DFT results

* rhombohedral Y2ScAlO6 (11-20) surface [R-3, #148], slab thickness = 10.9 Å: DFT-r2SCAN electron affinity 2.0 eV
* Fe4Pt4Ni [I4/mmm], (100) surface, 16.1 Å film: DFT (LDA) DOS within ~0.2 eV of E_F 1.105 states/eV per atom, spin polarisation in the vicinity of the Fermi level -51.02 %, largest local magnetic moment (spin contribution) 2.994 μ_B